Computed values

polar orthorhombic (Pca21) ZrO2 with Ga on 3.12% of the cation sites and V on 3.12% of the cation sites, stress-free, one quasi-random Zr30GaVO64 cell, uniform polarization reversal with the polar and spacer layers swapping roles; r2SCAN+rVV10; mean distance moved by the anions relative to the cations 0.495 angstrom; anion effective charge Z_eff averaged over its displacement -1.96 e
ZrO2:(Zn,Mo) in the polar Pca2₁ phase, on 3.12% and 3.12% of cation sites respectively, all stresses relaxed to zero, one SQS model Zr30ZnMoO64, homogeneous (not domain-wall) switching with polar and spacer layers swapped; r2SCAN+rVV10; mean distance moved by the anions relative to the cations 0.557 angstrom; anion effective charge Z_eff averaged over its displacement -1.98 e
HfO2:(Sr,W) in the polar Pca2₁ phase, on 3.12% and 3.12% of cation sites respectively, zero stress, one Hf30SrWO64 SQS supercell, coherent switching path through the t-phase; r2SCAN+rVV10 (remark: the tetragonal structure is distorted); mean distance moved by the anions relative to the cations 0.568 angstrom; anion effective charge Z_eff averaged over its displacement -1.95 e
Mg/Hf co-substituted wurtzite AlN with cation-site fractions of 8.33% Mg and 8.33% Hf, (0001) thin film, in-plane biaxial strain +1%, one Al40Mg4Hf4N48 quasirandom supercell, homogeneous ferroelectric switching along the path through the planar h-BN-like configuration; r2SCAN+rVV10; mean distance moved by the anions relative to the cations 1.085 angstrom; anion effective charge Z_eff averaged over its displacement -3.01 e
polar orthorhombic (Pca21) Hf0.5Zr0.5O2 with Ge on 6.25% of the cation sites and Ti on 6.25% of the cation sites, stress-free, one quasi-random Hf14Zr14Ge2Ti2O64 cell, uniform polarization reversal through the tetragonal structure; r2SCAN+rVV10; mean distance moved by the anions relative to the cations 0.455 angstrom; anion effective charge Z_eff averaged over its displacement -1.92 e
Hf0.5Zr0.5O2, polar orthorhombic phase (Pca21), film orientation (011), biaxial strain -3%, one Hf16Zr16O64 SQS, switching path: uniform, via tetragonal; r2SCAN+rVV10; mean distance moved by the anions relative to the cations 0.605 angstrom; anion effective charge Z_eff averaged over its displacement -2.00 e
HfO2:(Mg,W) in the polar Pca2₁ phase, on 6.25% and 6.25% of cation sites respectively, zero stress, one Hf28Mg2W2O64 SQS supercell, coherent switching path through the t-phase; r2SCAN+rVV10 (remark: the tetragonal structure is distorted); mean distance moved by the anions relative to the cations 0.556 angstrom; anion effective charge Z_eff averaged over its displacement -1.98 e
La-substituted polar orthorhombic HfO2 with La on 6.25% of cation sites and 1.56% of the O sites vacant to compensate it, film orientation (001), biaxial strain 0%, one Hf30La2O63 SQS, switching path: uniform, via tetragonal; r2SCAN+rVV10 (remark: the tetragonal structure is distorted); mean distance moved by the anions relative to the cations 0.523 angstrom; anion effective charge Z_eff averaged over its displacement -1.95 e